Relaxed structures from a DFT study of a Si vacancy near the interface of SiO2 on relaxed Si0.5Ge0.5(001)

They can include metastable forms and reference structures, such as a clean host or a free molecule. Learned potentials proposed many of the starting structures, and made any amorphous part.

A periodic cell (Ge47H4O72Si88), relaxed in r2SCAN:
211
Lattice="11.1006 0 0 0 11.1006 0 0.0499 0.6202 30.3851" pbc="T T T"
O 10.443 5.523 0.196
O 3.043 0.315 0.266
O 0.316 0.136 0.372
Si 1.591 1.149 0.498
Ge 6.449 1.13 0.544
Ge 1.703 7.338 0.537
Si 4.687 4.762 0.741
O 4.792 9.393 0.705
Si 6.609 6.33 0.756
Si 10.136 10.298 0.835
Si 9.639 4.285 0.883
Si 5.678 8.404 1.714
Si 8.286 0.194 1.937
Ge 0.227 2.79 1.941
Si 2.866 5.744 1.915
Ge 5.409 2.817 1.996
Ge 0.259 8.649 2.058
Si 8.242 5.55 2.301
Si 7.018 9.763 3.225
Si 1.497 4.325 3.296
Ge 4.228 7.182 3.281
Ge 3.843 1.293 3.381
Ge 9.698 1.579 3.359
Ge 9.779 7.141 3.353
Si 6.87 4.122 3.538
Si 1.678 10.103 3.482
Ge 5.555 11.133 4.642
Ge 0.054 5.663 4.705
Si 8.371 8.504 4.72
Ge 0.009 0.135 4.766
Si 2.763 2.94 4.757
Si 8.369 2.914 4.843
Ge 5.514 5.667 4.758
Si 2.895 8.555 4.763
Ge 6.974 1.458 6.109
Si 4.129 4.295 6.148
Si 9.734 4.331 6.148
Ge 1.47 7.102 6.086
Ge 7.007 7.072 6.104
Si 9.711 9.846 6.139
Ge 1.394 1.575 6.168
Si 4.223 9.856 6.175
Ge 5.585 2.933 7.495
Si 2.78 5.67 7.513
Si 8.359 5.68 7.513
Ge 0.047 8.499 7.509
Ge 5.618 8.493 7.535
Si 2.808 11.235 7.501
Si 8.346 11.189 7.522
Ge 0.014 2.976 7.564
Ge 4.159 1.541 8.905
Ge 9.697 1.526 8.906
Si 1.43 4.336 8.926
Si 7.002 4.302 8.893
Ge 4.166 7.075 8.886
Ge 9.712 7.091 8.907
Si 1.46 9.87 8.902
Si 7.004 9.86 8.927
Si 8.362 2.946 10.287
Si 2.811 2.973 10.283
Ge 5.574 5.664 10.275
Ge 11.109 5.668 10.309
Si 2.816 8.493 10.283
Si 8.347 8.506 10.292
Ge 0.044 11.23 10.3
Ge 5.593 11.24 10.301
Ge 1.462 1.582 11.695
Ge 7.012 1.572 11.705
Si 4.16 4.325 11.677
Si 9.705 4.293 11.695
Ge 1.448 7.067 11.675
Ge 6.975 7.092 11.676
Si 4.184 9.861 11.662
Si 9.702 9.864 11.654
Si 8.325 5.66 13.04
Ge 11.09 8.476 13.002
Si 2.858 11.251 13.031
Ge 0.046 2.992 13.12
Ge 5.608 3.036 13.073
Si 2.783 5.635 13.087
Ge 5.554 8.497 13.087
Si 8.382 11.235 13.065
Si 1.404 9.881 14.279
Ge 4.266 1.57 14.435
Ge 9.724 6.996 14.417
Si 7.038 9.84 14.421
Ge 9.717 1.571 14.484
Si 6.946 4.439 14.523
Ge 4.082 7.083 14.467
Si 1.465 4.31 14.576
Si 2.637 8.517 15.732
Si 8.332 3.03 15.817
Si 8.405 8.463 15.769
Ge 0.097 11.215 15.783
Ge 5.724 11.233 15.825
Si 2.835 2.857 15.908
Ge 0.067 5.739 15.974
Ge 5.517 5.835 15.964
Ge 3.757 10.248 16.875
Si 2.02 0.84 16.995
Si 10.205 9.411 16.967
Si 0.848 7.758 17.1
Si 7.14 1.56 17.17
Si 6.959 7.325 17.248
Ge 9.822 4.167 17.339
Si 4.22 4.266 17.258
H 10.807 3.099 17.833
O 8.364 0.926 18.099
O 7.629 6.214 18.222
O 6.382 8.491 18.267
H 3.94 9.863 18.335
Si 5.502 2.644 18.422
O 3.251 5.069 18.366
O 9.824 9.859 18.514
O 1.841 0.732 18.658
O 1.073 7.666 18.749
O 4.325 1.576 18.844
Si 8.802 5.489 19.061
Si 8.925 11.005 19.221
Si 2.886 1.561 19.582
O 2.192 3.004 19.629
Si 2.333 4.585 19.617
O 0.854 5.21 19.551
O 9.829 6.646 19.579
O 6.206 3.113 19.807
Si 0.325 6.716 19.828
Si 6.549 9.094 19.763
O 7.612 10.302 19.867
O 9.848 0.686 20.322
O 5.11 9.64 20.302
O 8.113 4.812 20.371
O 7.019 7.92 20.797
Si 6.677 4.236 20.853
O 5.532 5.378 20.873
O 2.953 5 21.042
O 3.861 7.429 20.994
O 3.167 1.056 21.077
O 0.639 7.187 21.337
Si 4.165 5.928 21.521
Si 4.296 8.902 21.504
Si 10.421 11.431 21.807
O 3.002 9.725 21.979
O 9.925 9.917 22.033
O 0.923 11.435 22.063
Si 2.521 11.256 22.243
O 6.84 3.512 22.275
Si 6.801 7.911 22.405
O 5.386 8.669 22.706
O 9.765 1.308 22.904
Si 0.507 6.942 22.927
O 6.823 6.415 22.995
O 4.191 5.891 23.134
O 7.981 8.65 23.158
O 10.973 5.495 23.263
Si 9.487 9.113 23.348
O 1.937 7.104 23.644
O 10.589 7.985 23.602
O 3.1 0.578 23.696
Si 6.506 3.075 23.788
O 5.154 2.21 23.869
Si 9.264 1.998 24.274
O 7.66 2.082 24.303
O 9.874 3.466 24.314
Si 3.208 6.388 24.322
Si 10.091 5.026 24.536
Si 7.097 5.919 24.517
Si 4.057 1.393 24.726
O 6.44 4.44 24.681
O 8.694 5.818 24.676
O 9.375 10.013 24.651
O 2.8 5.083 25.16
O 3.932 7.45 25.296
O 3.136 2.492 25.45
O 9.723 1.235 25.625
O 6.498 7.009 25.566
O 10.89 5.269 25.912
O 0.539 10.549 25.89
Si 10.033 10.774 25.872
O 4.746 11.57 25.886
Si 3.163 3.913 26.194
Si 5.175 7.601 26.326
O 5.244 9.152 26.813
O 4.556 4.167 26.967
O 2.848 10.276 27.069
Si 4.441 10.539 27.122
Si 1.379 10.867 27.24
O 2.038 3.872 27.316
O 9.427 10.178 27.251
O 1.259 1.352 27.501
Si 10.604 5.087 27.485
O 4.962 6.685 27.644
O 9.097 5.586 27.833
O 10.747 3.525 27.961
Si 1.114 2.836 28.106
Si 5.144 5.139 28.113
O 6.694 4.695 28.26
O 0.573 6.031 28.264
O 0.661 10.095 28.466
Si 10.195 9.671 28.583
O 4.733 11.114 28.633
O 10.193 8.085 28.832
Si 7.974 5.37 28.974
O 4.402 4.99 29.545
Si 0.167 7.032 29.476
H 7.059 2.342 29.638
O 1.614 2.804 29.629
O 7.424 6.758 29.657
O 9.492 10.394 29.834
O 8.62 4.384 30.111
H 2.79 8.886 30.303
Si 4.603 11.42 30.266

A periodic cell (Ge47H4O72Si88), relaxed in r2SCAN:
211
Lattice="11.1006 0 0 0 11.1006 0 0.0499 0.6202 30.3851" pbc="T T T"
O 10.558 5.148 0.285
O 3.409 11.107 0.425
O 10.991 0.612 0.512
Ge 6.596 1.149 0.471
Ge 1.719 7.255 0.539
O 5.189 9.233 0.481
Si 4.723 4.801 0.719
Si 6.637 6.324 0.724
Si 10.002 10.448 0.758
Si 9.414 4.234 1.003
Ge 0.901 1.969 1.381
Si 5.833 8.349 1.71
Ge 0.143 8.648 1.844
Si 2.725 0.413 1.886
Ge 5.675 2.954 1.894
Si 2.914 5.724 1.922
Si 8.219 0.195 1.966
Si 8.224 5.702 2.333
Ge 9.625 1.884 2.979
Si 1.504 4.179 3.05
Ge 4.253 7.229 3.223
Ge 4.22 1.613 3.302
Ge 9.823 7.206 3.283
Si 7.022 9.767 3.252
Si 1.531 9.962 3.255
Si 6.925 4.247 3.539
Ge 0.033 0.32 4.501
Ge 0.111 5.614 4.525
Ge 5.603 11.182 4.619
Si 2.851 3.04 4.652
Ge 5.525 5.764 4.734
Si 8.424 8.546 4.697
Si 2.873 8.593 4.654
Si 8.426 2.989 4.771
Ge 7.04 1.498 6.039
Ge 1.47 1.619 6.01
Ge 1.495 7.093 5.962
Si 9.77 9.989 5.99
Si 4.157 4.373 6.103
Si 9.795 4.385 6.068
Ge 7.049 7.129 6.073
Si 4.195 9.912 6.081
Si 2.813 0.177 7.427
Ge 5.629 2.983 7.418
Ge 0.086 8.564 7.364
Ge 0.084 3.009 7.453
Si 2.8 5.729 7.463
Si 8.404 5.718 7.454
Ge 5.621 8.556 7.457
Si 8.405 11.247 7.457
Ge 4.184 1.588 8.825
Ge 9.758 1.579 8.836
Si 7.038 4.342 8.835
Ge 4.186 7.135 8.833
Ge 9.745 7.166 8.814
Si 1.48 9.901 8.828
Si 7.025 9.916 8.848
Si 1.462 4.37 8.861
Si 2.836 3.009 10.227
Si 8.399 2.984 10.227
Ge 0.031 5.719 10.23
Ge 5.598 5.707 10.217
Si 2.832 8.536 10.236
Si 8.361 8.55 10.221
Ge 0.069 11.26 10.242
Ge 5.61 11.282 10.238
Ge 1.491 1.606 11.646
Ge 7.038 1.605 11.648
Si 9.729 4.342 11.633
Si 4.182 4.362 11.624
Ge 1.462 7.101 11.629
Ge 6.996 7.135 11.625
Si 4.203 9.902 11.615
Si 9.719 9.896 11.599
Ge 5.628 3.067 13.023
Si 2.799 5.665 13.044
Si 8.346 5.699 12.993
Ge 11.091 8.5 12.967
Si 2.873 11.273 12.999
Si 8.395 11.255 13.02
Ge 0.058 3.023 13.063
Ge 5.566 8.53 13.051
Si 1.415 9.893 14.254
Ge 4.284 1.594 14.39
Ge 9.732 1.59 14.436
Ge 9.72 7.03 14.404
Ge 4.095 7.106 14.442
Si 7.052 9.868 14.398
Si 1.466 4.34 14.531
Si 6.97 4.471 14.471
Si 2.636 8.525 15.723
Si 2.83 2.868 15.849
Si 8.34 3.048 15.767
Si 8.389 8.482 15.783
Ge 0.098 11.225 15.757
Ge 5.741 11.27 15.802
Ge 5.545 5.851 15.93
Ge 0.066 5.76 15.957
Ge 3.776 10.262 16.844
Si 2.029 0.852 16.959
Si 10.199 9.43 16.967
Si 0.844 7.768 17.121
Si 7.162 1.6 17.16
Si 4.237 4.254 17.174
Ge 9.831 4.152 17.303
Si 6.955 7.325 17.297
H 10.823 3.074 17.759
O 8.405 0.984 18.078
O 7.645 6.173 18.209
O 3.316 5.108 18.283
H 3.972 9.874 18.304
Si 5.479 2.643 18.393
O 6.386 8.416 18.401
O 9.791 9.878 18.507
O 1.85 0.746 18.622
O 4.372 1.501 18.824
O 1.043 7.643 18.778
Si 8.791 5.42 19.06
Si 8.898 11.034 19.206
O 0.897 5.136 19.4
Si 2.924 1.538 19.549
Si 2.407 4.596 19.525
O 2.323 3.016 19.551
O 9.838 6.546 19.6
O 6.025 3.239 19.798
Si 0.338 6.6 19.806
O 7.54 10.39 19.809
Si 6.542 9.126 19.854
O 9.793 0.661 20.36
O 8.068 4.757 20.364
O 5.085 9.634 20.383
Si 6.597 4.289 20.864
O 2.988 5.049 20.95
O 5.56 5.525 20.974
O 7.121 8.112 20.997
O 3.119 1.052 21.063
O 3.831 7.486 21.207
O 0.694 6.872 21.353
Si 4.136 5.955 21.599
Si 4.289 8.969 21.641
Si 10.349 11.365 21.837
O 9.998 9.798 22.016
O 2.975 9.787 22.076
O 0.847 11.5 22.076
O 6.678 3.526 22.274
Si 2.444 11.313 22.261
Si 6.856 8.125 22.604
O 5.396 8.819 22.844
Si 0.396 6.623 22.92
O 9.566 1.131 22.954
O 6.892 6.6 23.128
O 4.052 5.747 23.202
O 10.922 5.158 23.326
O 10.281 7.578 23.339
O 7.985 8.938 23.425
Si 9.598 9.014 23.365
O 2.95 0.688 23.717
Si 6.321 3.132 23.796
O 1.75 6.904 23.762
O 4.91 2.378 23.968
Si 9.004 1.798 24.316
O 7.424 2.059 24.255
Si 3.076 6.235 24.41
O 9.75 3.199 24.522
Si 10.026 4.77 24.628
Si 7.091 5.933 24.593
O 6.334 4.502 24.669
O 10.185 9.741 24.658
Si 3.894 1.435 24.801
O 8.665 5.636 24.771
O 2.684 4.974 25.331
O 3.861 7.339 25.294
O 9.214 0.844 25.602
O 2.947 2.386 25.699
O 6.478 6.998 25.666
O 4.664 11.527 25.829
O 10.869 5.042 25.976
Si 10.116 10.662 25.961
Si 5.087 7.554 26.334
O 0.511 11.164 26.302
Si 3.049 3.83 26.408
O 5.106 9.114 26.78
O 4.53 4.091 27.001
Si 4.41 10.55 27.116
O 9.541 9.797 27.212
O 2.811 10.416 27.292
Si 10.588 4.99 27.558
O 2.096 3.844 27.689
O 4.858 6.647 27.656
Si 1.387 11.06 27.659
O 9.082 5.519 27.862
Si 5.096 5.107 28.113
O 10.755 3.486 28.169
O 6.658 4.705 28.229
O 0.509 6.04 28.264
O 1.45 1.407 28.35
O 0.647 9.994 28.634
O 4.934 11.135 28.557
Si 1.134 2.964 28.651
Si 10.186 9.536 28.68
Si 7.921 5.37 28.96
O 10.143 7.999 29.18
H 7.313 2.26 29.579
O 4.394 4.96 29.561
O 7.424 6.788 29.613
Si 0.149 6.86 29.615
O 9.419 10.488 29.736
O 1.383 3.361 30.191
O 8.46 4.4 30.173
H 2.747 8.802 30.211
Si 4.931 11.306 30.191

A periodic cell (Ge47H4O72Si88), relaxed in r2SCAN:
211
Lattice="11.1006 0 0 0 11.1006 0 0.0499 0.6202 30.3851" pbc="T T T"
O 10.454 5.515 0.091
Ge 6.636 1.169 0.482
Ge 1.738 7.343 0.532
O 5.055 9.321 0.497
Si 4.736 4.79 0.671
Si 6.598 6.368 0.693
O 0.679 0.378 0.831
Si 2.228 1.005 0.797
Si 9.509 4.466 0.881
Si 10.433 10.47 0.92
Si 5.768 8.385 1.657
Si 8.39 0.197 1.912
Ge 5.539 2.89 1.895
Si 2.904 5.745 1.859
Ge 0.269 8.598 2.055
Ge 10.913 3.1 2.188
Si 8.155 5.68 2.317
Ge 3.693 1.529 2.907
Ge 4.227 7.209 3.237
Si 7.017 9.793 3.16
Si 1.48 4.409 3.267
Ge 9.712 7.22 3.295
Si 1.662 10 3.372
Ge 9.617 1.537 3.47
Si 6.882 4.15 3.491
Ge 5.349 11.174 4.367
Si 2.713 2.934 4.626
Ge 5.483 5.673 4.709
Ge 11.047 5.718 4.672
Si 2.804 8.498 4.73
Si 8.315 8.542 4.708
Ge 0.023 11.144 4.724
Si 8.278 2.938 4.883
Ge 6.818 1.413 5.994
Si 4.159 9.866 6.047
Ge 1.381 1.548 6.072
Si 4.084 4.27 6.061
Si 9.701 4.333 6.129
Ge 1.448 7.062 6.082
Ge 6.971 7.074 6.063
Si 9.661 9.865 6.119
Ge 5.525 2.924 7.438
Si 2.786 11.229 7.432
Ge 11.108 2.955 7.496
Si 2.735 5.611 7.476
Si 8.32 5.688 7.488
Ge 5.568 8.523 7.451
Ge 11.101 8.489 7.47
Si 8.244 11.189 7.453
Ge 9.64 1.524 8.824
Si 6.955 4.293 8.841
Ge 4.119 7.079 8.808
Si 1.432 9.869 8.845
Ge 4.117 1.525 8.866
Si 1.402 4.294 8.903
Ge 9.681 7.086 8.882
Si 6.948 9.854 8.888
Si 8.327 2.944 10.236
Ge 5.531 5.672 10.219
Si 2.78 8.486 10.236
Ge 11.095 11.225 10.234
Si 2.779 2.946 10.264
Ge 11.083 5.652 10.272
Si 8.305 8.503 10.255
Ge 5.552 11.232 10.273
Si 4.132 4.321 11.637
Ge 1.419 7.059 11.642
Ge 6.938 7.086 11.641
Si 4.146 9.848 11.632
Si 9.672 9.857 11.613
Ge 1.423 1.556 11.663
Ge 6.986 1.565 11.667
Si 9.674 4.282 11.655
Ge 5.586 3.037 13.039
Si 8.3 5.655 13.004
Ge 11.057 8.469 12.976
Si 2.819 11.227 13.009
Si 8.359 11.226 13.032
Ge 11.115 2.979 13.085
Si 2.763 5.631 13.057
Ge 5.523 8.492 13.065
Si 1.377 9.857 14.272
Ge 4.241 1.56 14.397
Ge 9.687 6.993 14.399
Si 7.015 9.839 14.4
Ge 9.698 1.551 14.457
Si 1.436 4.304 14.538
Si 6.931 4.438 14.492
Ge 4.063 7.071 14.455
Si 2.616 8.498 15.731
Si 8.321 3.024 15.778
Si 8.372 8.462 15.767
Ge 0.075 11.198 15.777
Ge 5.713 11.245 15.81
Si 2.805 2.846 15.866
Ge 0.049 5.737 15.948
Ge 5.521 5.837 15.95
Ge 3.752 10.235 16.858
Si 2.009 0.829 16.976
Si 10.184 9.391 16.964
Si 0.833 7.738 17.119
Si 7.155 1.569 17.164
Si 4.221 4.237 17.19
Ge 9.825 4.138 17.296
Si 6.95 7.327 17.288
H 10.818 3.066 17.766
O 8.404 0.943 18.069
O 7.661 6.192 18.203
O 3.307 5.07 18.322
H 3.949 9.847 18.319
Si 5.485 2.632 18.391
O 6.4 8.44 18.381
O 9.778 9.826 18.508
O 1.843 0.733 18.641
O 4.362 1.502 18.801
O 1.059 7.622 18.772
Si 8.814 5.432 19.037
Si 8.921 11.01 19.202
O 0.907 5.132 19.478
Si 2.929 1.523 19.555
O 2.305 2.992 19.609
Si 2.41 4.572 19.579
O 9.855 6.552 19.6
O 6.034 3.224 19.799
Si 0.352 6.612 19.829
Si 6.572 9.118 19.848
O 7.573 10.383 19.847
O 9.867 0.65 20.309
O 8.098 4.748 20.326
O 5.122 9.622 20.4
Si 6.632 4.29 20.836
O 5.595 5.529 20.94
O 7.153 8.061 20.949
O 3.021 5.02 20.996
O 3.19 1.016 21.051
O 3.838 7.471 21.179
O 0.698 6.949 21.366
Si 4.181 5.949 21.59
Si 4.329 8.936 21.646
Si 10.426 11.388 21.795
O 10.029 9.841 22.015
O 3.047 9.779 22.13
O 0.923 11.489 22.071
O 6.76 3.554 22.25
Si 2.522 11.312 22.272
Si 6.914 8.055 22.558
O 5.444 8.715 22.83
O 9.665 1.205 22.879
Si 0.518 6.76 22.959
O 7.026 6.538 23.095
O 4.17 5.77 23.201
O 8.021 8.899 23.364
Si 9.618 9.089 23.377
O 11.095 5.312 23.452
O 10.461 7.743 23.457
O 3.052 0.744 23.704
O 1.924 7.041 23.706
Si 6.44 3.151 23.772
O 4.975 2.508 23.932
Si 9.078 1.924 24.196
O 7.471 1.979 24.177
O 9.626 3.418 24.22
Si 3.185 6.292 24.387
Si 7.255 5.963 24.598
O 6.599 4.484 24.687
Si 10.116 4.865 24.665
O 9.996 9.915 24.679
Si 4.011 1.513 24.761
O 8.842 5.845 24.869
O 2.707 5.03 25.276
O 3.967 7.36 25.305
O 9.499 1.189 25.568
O 6.58 7.021 25.628
O 4.875 0.532 25.741
O 3.066 2.439 25.697
Si 10.221 10.898 25.906
O 10.912 4.781 26.073
O 0.71 11.146 26.077
Si 5.216 7.609 26.303
Si 3.152 3.912 26.351
O 5.281 9.186 26.661
O 4.637 4.247 26.888
Si 4.625 10.63 27.01
O 3.022 10.548 27.143
O 9.626 10.239 27.261
Si 1.567 11.118 27.449
O 2.256 3.926 27.681
Si 10.706 5.036 27.653
O 4.996 6.761 27.666
O 9.176 5.524 27.889
O 1.455 1.471 28.133
Si 5.183 5.198 28.071
O 0.559 6.264 28.141
O 6.73 4.753 28.202
O 0.882 10.036 28.437
O 11.027 3.688 28.541
O 5.162 11.146 28.464
Si 10.385 9.828 28.629
Si 1.4 2.986 28.674
Si 7.979 5.416 28.959
O 10.183 8.283 29.026
O 4.43 5 29.487
Si 0.172 7.14 29.463
H 7.283 2.348 29.581
O 7.455 6.827 29.608
O 9.898 10.831 29.791
Si 4.945 11.357 30.087
O 1.983 2.952 30.201
O 8.519 4.452 30.165
O 3.385 0.729 30.355
H 2.813 8.939 30.357

A periodic cell (Ge47H4O72Si88, charge +1, net moment 1 μB), relaxed in r2SCAN:
211
Lattice="11.1006 0 0 0 11.1006 0 0.0499 0.6202 30.3851" pbc="T T T"
O 1.186 2.704 0.02
O 3.339 10.916 0.312
Ge 1.733 7.213 0.439
Ge 6.654 1.06 0.483
O 5.201 9.158 0.461
Si 9.515 4.407 0.733
Si 4.768 4.731 0.689
Si 6.644 6.284 0.692
Si 10.42 10.328 0.949
O 0.752 0.137 0.982
Ge 0.146 3.012 1.549
Si 2.318 11.095 1.597
Si 5.874 8.282 1.677
Si 8.428 0.126 1.93
Ge 5.596 2.811 1.877
Si 2.946 5.698 1.851
Ge 0.14 8.327 1.962
Si 8.205 5.521 2.254
Ge 3.901 1.464 3.042
Si 1.523 4.286 3.132
Ge 9.836 1.579 3.198
Ge 4.316 7.125 3.209
Si 7.087 9.723 3.179
Ge 9.699 7.031 3.323
Si 1.547 9.648 3.338
Si 6.939 4.046 3.482
Ge 5.487 11.122 4.447
Si 2.791 2.906 4.609
Ge 0.059 5.57 4.616
Ge 0.091 11.144 4.604
Ge 5.565 5.593 4.699
Si 2.943 8.405 4.721
Si 8.382 8.459 4.707
Si 8.459 2.84 4.758
Ge 6.977 1.383 5.958
Ge 1.46 1.489 6.023
Ge 1.489 6.991 6.021
Si 9.756 9.827 6.042
Si 4.134 4.245 6.051
Si 9.771 4.258 6.092
Ge 7.023 7.014 6.062
Si 4.23 9.826 6.054
Ge 5.61 2.874 7.398
Ge 0.073 8.445 7.432
Si 8.351 11.142 7.435
Si 2.838 11.182 7.431
Ge 0.069 2.884 7.473
Si 2.798 5.593 7.473
Si 8.389 5.622 7.467
Ge 5.62 8.46 7.46
Ge 4.188 1.492 8.832
Ge 9.71 1.477 8.824
Si 7.01 4.248 8.822
Ge 4.167 7.041 8.821
Ge 9.735 7.049 8.845
Si 1.478 9.82 8.831
Si 1.453 4.253 8.87
Si 7.017 9.815 8.856
Si 2.836 2.913 10.247
Si 8.374 2.9 10.235
Ge 5.585 5.627 10.226
Si 2.821 8.45 10.248
Si 8.359 8.462 10.245
Ge 0.05 11.179 10.246
Ge 0.03 5.615 10.257
Ge 5.613 11.194 10.259
Si 4.17 4.288 11.635
Si 9.711 4.256 11.643
Ge 1.45 7.026 11.641
Ge 6.981 7.06 11.634
Si 4.189 9.825 11.621
Si 9.709 9.822 11.615
Ge 1.469 1.53 11.651
Ge 7.025 1.532 11.666
Ge 5.619 3.004 13.049
Si 8.336 5.631 13.008
Ge 11.085 8.433 12.995
Si 2.861 11.207 13.01
Si 8.392 11.194 13.046
Ge 0.046 2.952 13.084
Si 2.792 5.601 13.066
Ge 5.556 8.466 13.067
Si 1.406 9.845 14.269
Ge 4.264 1.537 14.406
Ge 9.702 6.967 14.421
Si 7.035 9.816 14.412
Ge 9.723 1.536 14.467
Si 1.451 4.282 14.547
Si 6.958 4.423 14.495
Ge 4.083 7.056 14.456
Si 2.635 8.489 15.737
Si 8.339 3.014 15.794
Si 8.374 8.434 15.792
Ge 0.101 11.181 15.784
Ge 5.725 11.224 15.825
Si 2.823 2.825 15.871
Ge 0.056 5.709 15.977
Ge 5.534 5.82 15.955
Ge 3.763 10.222 16.882
Si 2.027 0.821 17.003
Si 10.183 9.384 16.971
Si 0.837 7.736 17.113
Si 7.146 1.569 17.172
Si 4.213 4.238 17.199
Ge 9.825 4.12 17.347
Si 6.942 7.307 17.329
H 10.819 3.043 17.801
O 8.405 0.947 18.058
O 7.636 6.14 18.212
O 3.28 5.108 18.283
H 3.966 9.826 18.337
Si 5.477 2.642 18.418
O 6.393 8.402 18.433
O 9.763 9.826 18.506
O 1.854 0.755 18.663
O 1.052 7.647 18.763
O 4.369 1.513 18.869
Si 8.793 5.428 19.086
Si 8.899 11.009 19.201
O 0.881 5.169 19.467
Si 2.917 1.566 19.591
O 2.311 3.043 19.576
Si 2.393 4.626 19.558
O 9.831 6.58 19.583
O 6.065 3.271 19.787
Si 0.328 6.65 19.823
O 7.532 10.401 19.819
Si 6.539 9.131 19.885
O 9.836 0.648 20.311
O 8.076 4.796 20.405
O 5.073 9.626 20.402
Si 6.587 4.338 20.867
O 5.547 5.574 20.937
O 2.986 5.105 20.966
O 7.136 8.142 21.036
O 3.116 1.106 21.11
O 0.662 7.032 21.348
O 3.842 7.518 21.359
Si 4.152 5.967 21.651
Si 4.306 9.019 21.712
Si 10.356 11.411 21.818
O 9.968 9.862 22.049
O 2.999 9.853 22.143
O 0.848 11.537 22.117
O 6.605 3.608 22.288
Si 2.45 11.374 22.319
Si 6.871 8.171 22.643
O 9.536 1.225 22.863
Si 0.462 6.772 22.93
O 5.445 8.932 22.888
O 4.09 5.651 23.243
O 6.81 6.644 23.157
O 10.921 5.329 23.279
Si 9.628 9.135 23.446
O 10.492 7.802 23.518
O 8.032 8.907 23.485
O 1.86 6.926 23.712
O 2.962 0.78 23.767
Si 6.293 3.207 23.815
O 4.824 2.59 24.04
O 9.447 3.461 24.149
O 7.312 2.005 24.159
Si 8.92 1.959 24.16
Si 3.108 6.195 24.427
Si 9.969 4.915 24.523
Si 7.12 6.026 24.626
O 6.491 4.537 24.73
O 10.082 10.004 24.704
O 8.723 5.919 24.771
Si 3.899 1.542 24.851
O 3.89 7.307 25.3
O 2.608 4.984 25.376
O 9.326 1.239 25.542
O 6.492 7.056 25.718
O 4.811 0.558 25.795
O 2.919 2.395 25.833
O 10.815 4.876 25.9
Si 10.151 11.024 25.929
O 0.587 11.445 26.207
Si 5.087 7.604 26.346
Si 3 3.872 26.487
O 5.083 9.182 26.721
O 4.511 4.178 26.965
Si 4.505 10.664 27.057
O 2.906 10.715 27.178
O 9.548 10.315 27.262
Si 10.562 5.082 27.472
Si 1.47 11.287 27.555
O 9.058 5.632 27.738
O 4.846 6.73 27.695
O 2.135 3.921 27.848
O 0.473 6.243 28.016
O 6.654 4.769 28.143
Si 5.095 5.172 28.081
O 10.764 3.683 28.287
O 1.363 1.533 28.437
O 0.827 10.072 28.414
O 5.036 11.132 28.541
Si 10.338 9.853 28.59
Si 1.103 3.091 28.802
Si 7.921 5.438 28.856
O 10.16 8.297 28.938
Si 0.122 7.123 29.334
O 4.415 4.942 29.532
H 7.281 2.24 29.573
O 7.418 6.826 29.572
O 9.885 10.805 29.814
O 8.491 4.439 30.021
Si 4.937 11.227 30.174
O 10.405 6.185 30.362
H 2.75 8.921 30.369
